At the r2SCAN ΔSCF on r2SCAN+rVV10 geometries level, a surface Ni atom (bonded to 4 Si, and to C and Zn of the adsorbate; 0.2 Å above the adsorbate-free surface's top heavy atom) beside reacted ZnEt2 (split into C2H5Zn (on Ni and Si) and C2H5 (on Si)) on clean (010) face of orthorhombic NiSi (Pnma, shortest axis b) (adsorbed at a surface density of 0.44 × 10¹⁴ per cm²) (remark: its lab check passed, but had no case like this; the thin slab distorts; the surface is metastable, as it has a lower form; other products may be lower) shows a core-level Ni 2p3/2 binding-energy shift (relative to the substrate's own line) of -0.82 eV, an initial-state part of the Ni 2p3/2 shift (relative to the substrate's own line) of -0.77 eV and a final-state (screening) part of the Ni 2p3/2 shift (relative to the substrate's own line) of -0.05 eV.